{"formula": "AlGaS3", "sg": "Cmc2_1", "case": "ε_biax = -0.75% in the (010) plane", "xc": "PBE0", "theoretical direct band gap [eV]": 4.509}
{"formula": "C4H8N2O2Se", "sg": "P-1", "case": "[010] axis strained uniaxially by +3%", "xc": "HSE06+D3", "theoretical electronic band gap [eV]": 3.46}